First-principles data

According to PBEsol, the neutral oxygen vacancy (VO) (4-fold site) in monoclinic hafnium(IV) oxide [#14] (24-atom simulation cell, Hf-rich chemical potentials) has a ΔE_f of 1.03 eV.